Computed values

| Compound | Case | Theory | Remark | Log10 of the equilibrium fractional coverage by the intact molecule, ignoring reactions (250 °C) |
|---|---|---|---|---|
| wurtzite CoO(0001) with 5.7 bridging OH per nm² (a model of native cobalt oxide) | bis(tert-butylimido)bis(dimethylamido)molybdenum adsorbed, 1.40 nm² cell, gas at 10 Pa | transition-state theory on HSE06-D3(BJ)//r2SCAN+rVV10 | not checked against measurements | -4.4 |
| amorphous Si3N4 with 4.3 × 10¹⁴ F/cm² and 4.3 × 10¹⁴ NH/cm² | tetrakis(ethylmethylamido)hafnium adsorbed, 1.16 nm² cell, gas at 10 Pa | transition-state theory on HSE06-D3(BJ)//r2SCAN+rVV10 | not checked against measurements; crowded by its periodic images; one patch of a glass that a learned potential made; the slab has a lower form | -4.9 |
| bare W(110) surface | tetrakis(dimethylamido)hafnium adsorbed on a full inhibitor layer of FC6H4NH2 (bound by FC6H4NH2 → C6H5NF* + ½ H2; 2.7 per nm²), 1.48 nm² cell, gas at 10 Pa | transition-state theory on optB88-vdW//r2SCAN+rVV10 | not checked against measurements; with estimated vibrations | -4.6 |
| clean TiN (100) facet | tricarbonyl(trimethylenemethane)ruthenium adsorbed on a full inhibitor layer of pinacolborane (bound by HBpin → HBpin*; 2.2 per nm²), 1.78 nm² cell, gas at 10 Pa | transition-state theory on rev-vdW-DF2//r2SCAN+rVV10 | not checked against measurements; with estimated vibrations | -11.3 |